First-principles data

r2SCAN meta-GGA gives Au impurity at the Sigma 3 (111) symmetric tilt boundary about [1-10] in bcc Mo (1 solute atom per 0.69 nm²) (remark: only its sign was checked against measurements) a Rice-Wang embrittlement energy per solute atom, signed negative for embrittlers and positive for cohesion enhancers, solute not redistributed after cleavage of -0.39 eV and an areal change in separation energy caused by the solute, with no solute rearrangement to other sites on the fracture surface of -0.09 J/m2.